DFT results

Q: What does r2SCAN give for Ru segregated at the Σ5 (310)[001] symmetric tilt grain boundary in fcc Rh (area per solute atom of 0.91 nm²) (remark: this method missed its lab check)?
A: The segregation energy from a substitutional site in bulk Rh (negative if bound) (most stable site) is -0.09 eV.

Task: estimate the rev-vdW-DF2//r2SCAN+rVV10 result for the reaction Si2H6(g) → Si2H5* + H* (dissociative adsorption; Si2H5 goes to the Ga atom and H to the Si atom) at the two atoms of one dimer (bare Si and bare Ga) on clean Si(001)-2×1 (2.36 nm² cell) (remark: not checked against measurements).
Answer: adsorption energy before reaction (negative if bound) -0.54 eV and reaction energy (from the separated reactants to the product, at the best site found) -1.69 eV